Compound & Symmetry & Case & Method & Lowest zone-center optical phonon frequency (negative if imaginary) [cm⁻¹] & Average ε_∞ & Directionally averaged long-wavelength refractive index \\
\hline
CaMg₅Se₆ & C2/m & under 2 GPa pressure & DFT-r2SCAN & 101.3 & 5.704 & 2.388 \\